Crystal	Symmetry	System	Theory	Remark	Result
zinc blende Zn0.67Mg0.33O with Se on 8.33% of the anion sites	-	stress-free, one quasi-random Zn32Mg16O44Se4 cell	HSE06 on r2SCAN+rVV10 geometries	this method missed its lab check	calculated band gap (counting any defect levels) 1.97 eV
Si(111) slab with I surface coverage of 1.3 atoms per square nanometre, built from the bare (2×2) surface with adatoms and rest atoms	-	A = 1.53 nm² per surface cell	r2SCAN+rVV10	a rebuilt layer, which a real surface needn't reach; this method missed its lab check on level shifts	highest occupied level of the slab's upper half (relative to vacuum) -4.82 eV; lowest unoccupied level of the slab's upper half (relative to vacuum) -4.54 eV
alpha-Al2O3	R-3c	Co on Al's site, charge -1, spin 3/2, about C3 symmetry, nucleus: O with 3 Al at 1.81 to 1.93 Å and 1 Co at 2.14 Å, 2.14 Å from the atom with the most spin, mean of 3 alike	DD-PBE0 on HSE06 geometries	-	isotropic ¹⁷O hyperfine coupling a -11.6 MHz; axial ¹⁷O hyperfine coupling b (A∥ = a + 2b) -2.76 MHz; quadrupole coupling eQVzz/h of ¹⁷O 2.45 MHz; net spin on the atom (in its Voronoi cell) 0.038 electrons
hydroxylated α-cristobalite SiO2(101) (single silanols, 4.9 OH/nm²)	-	reaction Ga-O-H* + LaCp3 → Ga-O-La(C5H5)2* + CpH (next cycle's ligand exchange; following O-H* + GaMe3 → O-GaMe2* + CH4 and then O-GaMe2* + H2O → O-GaMe(OH)* + CH4 and then O-GaMe(OH)* + H2O → O-Ga(OH)2* + CH4; the grafted Ga is bonded to one O and one OH of the surface), lateral cell size 1.63 nm²	HSE06-D3(BJ)//r2SCAN+rVV10	not checked against measurements; the reference surface relaxed to a lower form; the starting fragment isn't quite the equation's	adsorption energy before reaction (negative if bound) -1.55 eV; reaction energy (from the separated reactants to the separated products) -0.86 eV; reaction energy (from the separated reactants to the adsorbed products, before desorption) -1.69 eV; desorption energy of the gaseous product 0.84 eV
baddeleyite-type HfO2	-	barium–vacancy complex (BaHf–VO), charge -3, spin 1/2, on the O site with 3 Hf at a mean 2.08 Å, about C1 symmetry, nucleus: O with 4 Hf at 2.11 to 2.41 Å, 2.41 Å from the atom with the most spin	PBEsol on HSE06 geometries	-	isotropic ¹⁷O hyperfine coupling a -8.52 MHz; axial ¹⁷O hyperfine coupling b (A∥ = a + 2b) -1.31 MHz; quadrupole coupling eQVzz/h of ¹⁷O -0.89 MHz; net spin on the atom (in its Voronoi cell) 0.012 electrons
Zn/Ti co-doped zinc-blende Al0.75Sc0.25N (8.33% Zn and 8.33% Ti, as fractions of cation sites)	-	stress-free, Al28Sc12Ti4Zn4N48 SQS supercell, one configuration	r2SCAN+rVV10	-	mean Bader charge of Al 2.48 e; mean Bader charge of Sc 1.86 e; mean Bader charge of Zn 1.06 e; mean Bader charge of Ti 2.01 e; mean Bader charge of N -2.17 e
clean rutile SnO2(110)	-	ordered monolayer of the carboxylic acid C9H18O2 (R-COOH → RCOO* + H*, R = octyl, H* on a surface anion), areal density 3.11 nm⁻², 2-molecule supercell	optB88-vdW on rev-vdW-DF2 geometries	not checked against measurements; sensitive to the slab's thickness	reaction energy per molecule (from the uncoated surface and the gas, negative if favourable) -3.25 eV
aluminum nitride (AlN)	-	substitutional molybdenum impurity at the aluminum site (MoAl), charge 0, spin 1/2, about Cs symmetry, nucleus: Mo with 5 N at 1.98 to 2.63 Å, part of the defect and with the most spin	r2SCAN on HSE06 geometries	transition-metal guests' couplings missed their lab check; the ground state is unsure; the orbital term is left out, and may be large	isotropic ⁹⁵Mo hyperfine coupling a 69.6 MHz; axial ⁹⁵Mo hyperfine coupling b (A∥ = a + 2b) 22.9 MHz
the aqueous equilibrium [Au(C3H4N2)(H2O)]⁺ ⇌ [Au(C3H4N2)(OH)] + H⁺	-	ligand, in any protonation state: pyrazole	PBE0-D3(BJ)/SMD//B3LYP-D4 with no outer waters and a literature proton hydration energy	the same calculation in ωB97M-V/SMD missed its lab check; the method's mean absolute error on like measurements is 4.1 log units	pKa at 25 °C 4.2
amorphous Y2Si2O7	-	reaction Y-O + NH3 → Y-NH2 + H-O of one molecule with one Y-O bond, at one 2.39 Å bond picked for a low transition state, with the attacked Y bonded to 8 O, and the leaving O to 1 Si and 2 Y at angles of 92° and 112° to the bond	PBE0-D3(BJ) on r2SCAN+rVV10 geometries	the same calculation in r2SCAN+rVV10 missed its lab check on reaction energies; a learned potential made the glass; other bonds change too; the search is unsure in glasses with a metal	reaction energy (from the free gas and the empty glass, negative if favourable) 0.01 eV
vapor-phase conversion of MoH2Cl3 and AlH3 into MoH3Cl2 and AlH2Cl by exchange of ligands	-	-	PBE0-D3(BJ)//ωB97X-D3(BJ)	not checked against measurements	reaction enthalpy at 298 K -59.8 kJ/mol
amorphous In-Zn oxide (In:Zn = 5:1)	-	O atom (bonded to 4 In; 3.65 Å from the defect) at an O vacancy (charge 0; the missing O was bonded to 3 In; nearest metals In at 1.5 Å, In at 1.9 Å, In at 2.7 Å, In at 2.8 Å and Zn at 2.9 Å)	r²SCAN	such values missed their lab check; a learned potential made the glass	quadrupole coupling C_Q of ¹⁷O 2.35 MHz; field-gradient asymmetry η 0.78
tetragonal (P42/nmc) HfO2 with Si on 6.25% of the cation sites and Ti on 6.25% of the cation sites	-	stress-free, one quasi-random Hf28Si2Ti2O64 cell	PBEsol	not checked against measurements; the tetragonal cell is distorted, and is tetragonal only on average	shortest edge of the pseudocubic cell 5.004 Å; middle edge of the pseudocubic cell 5.015 Å; longest edge of the pseudocubic cell 5.218 Å
substrate-free Hf0.5Zr0.5O2 film 6 cation layers thick, cut parallel to the (001) plane of the monoclinic P21/c crystal	-	planes alternating Hf and Zr, 2×1 in-plane supercell, unpassivated, 1 Mg substituting Hf plus 1 O vacancy per 53 Å² surface cell, dopants in the second cation layer from the lower-vacuum-level face of the undoped film	r2SCAN on r2SCAN+rVV10 geometries	not checked against measurements	solution energy (taking up rock-salt MgO and giving off monoclinic HfO2) 0.889 eV per Mg; change on doping in the vacuum-level step (face with the higher vacuum level before doping minus face with the lower vacuum level before doping) -0.49 eV
Ge4SeS3	P-1	Pd on Ge's site, an ordered alloy, on the 2i site with 2 S + 1 Se neighbours at a mean 2.48 Å, in the growth that favours it most, with chemical potentials relative to the elements of -0.94 eV for Pd and 0 eV for Ge	r2SCAN+rVV10 with HSE06 band edges	not checked against measurements	formation energy with Fermi level at valence band top (charge 0) 1.54 eV; formation energy with Fermi level at valence band top (charge -1) 2.13 eV; formation energy with Fermi level at valence band top (charge -2) 2.95 eV; formation energy with Fermi level in mid gap 1.32 eV
Zr–O bond cleavage in Zr(OH)3-OZr(OH)3 (a cluster model of ZrO2) by HF2⁻ in aqueous solution	-	etchant at 1 mol/L, no additional explicit waters, path with prior binding of the new group to the metal	r2SCAN-D4/SMD//B3LYP-D4	this method missed its lab check; includes the metal's uptake of water; the metal may hold too few waters; with so few waters the separated reactants lie too high, so the etchant seems too reactive; forms with a further bridge, which can be much lower, were left out	Gibbs energy of the reactant complex relative to the separated reactants (25 °C) -6.8 kJ/mol; Gibbs energy of the first transition state relative to the separated reactants (Zr-F forms and H transfer, 25 °C) -3.4 kJ/mol; Gibbs energy of the first intermediate relative to the separated reactants (with the bond whole and a new group other than water on the metal, 25 °C) -56.5 kJ/mol; Gibbs energy of the second transition state relative to the separated reactants (Zr-F forms, 25 °C) -39.4 kJ/mol; Gibbs energy of the second intermediate relative to the separated reactants (with the bond whole and a new group other than water on the metal, 25 °C) -109.6 kJ/mol; Gibbs energy of the third transition state relative to the separated reactants (H transfer, 25 °C) -48.1 kJ/mol
reaction TiCpCl3* → TiCl3* + (Cp)* on Si/Ti-terminated Ti5Si3(0001)	-	-	harmonic transition-state theory on rev-vdW-DF2	this method missed its lab check on barriers; the program warned about an electronic state; it probably has a faster way to split; the saddle is mainly another motion than the bond's breaking	log10 of the forward rate constant in s⁻¹ (200 °C) -0.1; log10 of the forward rate constant in s⁻¹ (300 °C) 2.3; log10 of the forward rate constant in s⁻¹ (400 °C) 4.0; log10 of the backward rate constant in s⁻¹ (300 °C, per site at unit coverages) -14.9; log10 of the reaction probability per collision from the gas (300 °C) 0.0
reaction Ru(cymene)(chd)* → Ru(cyclo[C(CH(CH2)(CH3))CHCHC(CH3)CHCH])(chd)* + H* on Ru(10-15) precovered with 5.9 O per nm²	-	1.69 nm² cell, chd: 1,3-cyclohexadiene, cymene: p-cymene	r2SCAN+rVV10//rev-vdW-DF2	the same calculation in rev-vdW-DF2 missed its lab check on clean surfaces' barriers; the layer rearranges into a higher form than its reference, and a lower one may exist; an adsorbate's ring lies on the surface, and has nearly left its metal; an adsorbed state may be short-lived; it may split as it lands; the search may have missed a lower arrangement of the layer	activation barrier from the adsorbed reactant 0.57 eV
H_i in a-InGaZnO4 (quench rate 270 K/ps)	-	independent structural model 5 with 168 atoms	HISS + transition-state theory with r2SCAN prefactors	a learned potential made the glass; the activation energy is too high, to judge by measurements	log10 of the defect's diffusivity in cm²/s (charge +1, at 100 °C) -14.8; log10 of the defect's diffusivity in cm²/s (charge +1, at 200 °C) -11.8; log10 of the defect's diffusivity in cm²/s (charge +1, at 300 °C) -9.9; log10 of the defect's diffusivity in cm²/s (charge +1, at 400 °C) -8.7
Si2N2O	Cmc21	P on Si's site next to P on Si's site, charge -1, spin 1/2, about C1 symmetry, nucleus: Si with 1 O at 1.63 Å and 3 N at 1.71 to 1.74 Å, 2.98 Å from the atom with the most spin	HSE06	this charge is never the stable one	net spin on the atom (in its Voronoi cell) 0.013 electrons; net s spin on the atom (in its PAW sphere) 0.006 electrons; net p spin on the atom (in its PAW sphere) 0.006 electrons; net d spin on the atom (in its PAW sphere) 0.001 electrons
a shorted capacitor of polar (Pca21) Hf0.5Zr0.5O2 (001) between Ta-ended TaN(111) electrodes	-	8 cation planes thick, ordered alloy, rock-salt TaN strained to fit the film, abrupt single-domain model, polarization counted from cubic fluorite, with 1/2 H added for each outermost cation at its top interface	RPBE on r2SCAN+rVV10 geometries	not checked against measurements; an electrode reconstructed	difference between the polarities in the two interfaces' mean electron barrier (polarized up minus down) -0.33 eV; energy difference between the polarities (polarized up minus down) -0.32 J/m²
bixbyite In2O3	Ia-3	Os on In's site, on the In site with 6 O neighbours at a mean 2.18 Å, net spin 3 μB at charge +2 and 2 μB at charge +1	r²SCAN	such energies were too low in their lab check	vertical photoionization energy (electron release from charge +1) 0.75 eV
extra cobalt atom in H-free silicon oxycarbide glass containing 9% C	-	defect charge 0, ensemble average over cells	r²SCAN	not checked against measurements; the glass is a bond-switching model; an electronic state is unsure	barrier to migrate 10 Å from its lowest site 2.13 eV
a free-standing (0001) film of 7 cation layers cut from wurtzite (P63mc) GaN	-	2×2 cell, with 3 × (OH⁻ added on the positive face and H⁺ added on the negative face), doped with 1 Y for Ga per 35 Å² cell, dopants in the outermost cation layer at the polarization's negative face	LDA on r2SCAN+rVV10 geometries	not checked against measurements; sensitive to the arrangement of H	change on doping in the vacuum-level step (polarization's positive face minus polarization's negative face) -0.34 eV
Ir(111) (clean)	-	gain peak (mostly the C-H stretch of CH bonded to two C and Ir; the higher in wavenumber of 2 such) in the infrared difference spectrum (after less before, reacting groups only, field normal to the surface, 20 cm-1 line width) of the step RuCp2 → Ru(C5H5)* + C5H5*, A_cell = 1.0 nm²	r2SCAN+rVV10	not checked against measurements; the product may have lower forms	infrared intensity gained (per cell, as that of one line of the same height) 1.3 km/mol
baddeleyite (ZrO2)	-	substitutional platinum impurity at the zirconium site (PtZr), total magnetic moment 1 μB for q = -1 and 0 μB for q = -2, metastable configuration at q = -2	HISS	one charge is never the lowest (negative U); such barriers missed their lab check, and real ones can be far lower	classical capture barrier from the configuration-coordinate curves (electron capture at charge -1) 0.04 eV; Marcus capture barrier (electron capture at charge -1) 0.03 eV
zircon (ZrSiO4)	-	vacancy–hydrogen complex (v_O–H_i), charge +1, Cs symmetry, local vibrational mode: the 2nd highest of 2, a bend or wag of H across its bond to Si, in a phonon gap	PBEsol at r2SCAN's lattice	its lab check passed, but had no case like this; the H fills the vacancy	harmonic wavenumber 704 cm-1
a single N adatom on monolayer 1T-HfS2	-	-	r2SCAN+rVV10	not checked against measurements; the adatom is metastable, as it's lower once it enters or rearranges the surface	adsorption energy from the free atom (negative if bound) -1.640 eV
hafnium zirconium oxide (HfZrO4)	Pc	gallium–nitrogen complex (GaHf–NO), polar orthorhombic phase, Hf and Zr in alternate (001) planes, charge +3, spin 1/2, on the O site with 1 Hf and 2 Zr at a mean 2.11 Å, about C1 symmetry, nucleus: O with 2 Zr at 2.05 to 2.17 Å and 1 Hf at 2.12 Å, 3.92 Å from the atom with the most spin	r2SCAN on HSE06 geometries	in a test radical the isotropic part was over 25% off the all-electron value	isotropic ¹⁷O hyperfine coupling a -2.32 MHz; axial ¹⁷O hyperfine coupling b (A∥ = a + 2b) -1.13 MHz
Be/Sn co-doped zinc-blende AlN (16.7% Be and 16.7% Sn, as fractions of cation sites)	-	stress-free, Al32Be8Sn8N48 SQS supercell, one configuration	r²SCAN	not checked against measurements	lattice constant a 4.406 Å
W(110) surface with a (2×1) O overlayer at 0.5 ML occupying threefold hollow sites	-	A = 1.13 nm² per surface cell	RPBE//r2SCAN+rVV10	-	work function 4.84 eV
reaction Ru(C6H6)(chd)* → Ru(cyclo[CH2CHCHCHCHCH])(C6H6)* + H* on Al-terminated RuAl(100) precovered with 1.2 chd per nm²	-	1.61 nm² cell, chd: 1,3-cyclohexadiene	rev-vdW-DF2	this method missed its lab check on clean surfaces' barriers	activation barrier from the adsorbed reactant 1.39 eV; energy of the transition state relative to the gas-phase reactant 0.61 eV; energy of the transition state less that on the clean surface, both relative to the gas 0.48 eV